Calculated properties

When HF_ads → F_ads + H_ads on the (111) surface of molybdenum is calculated with RPBE//rev-vdW-DF2, the activation energy (Ea) relative to the adsorbed reactant state is 0.14 eV and the apparent activation energy relative to the gas-phase reactant is -0.11 eV.
We ran rev-vdW-DF2 on dissociation of adsorbed SiH3CH3 into SiH2CH3* and H* on Si-terminated NbSi2(10-12) (remark: this method missed its lab check) and found that its activation energy (Ea) relative to the adsorbed reactant state is 0.03 eV and its apparent activation energy relative to the gas-phase reactant is -0.82 eV.